Calculated properties

Ga2GeN (P6_3/mmc), at 6 GPa by PET-OMat-S (machine-learned potential) → mean atomic volume 13.8 A^3/atom
ordered Mg0.5Hg0.5S (P3m1) by PBEsol+D3(BJ) → mean atomic volume 23.4 A^3/atom
strontium scandium oxide Sr3Sc2O7 (I4/mmm) by MACE-MPA-0 (machine-learned potential) → mean atomic volume 14.8 A^3/atom
lead tin sulfide PbSn4S5 (R-3m), ε_[0001] = +1.2%, uniaxial by PET-OMat-S (machine-learned potential) → mean atomic volume 25.5 A^3/atom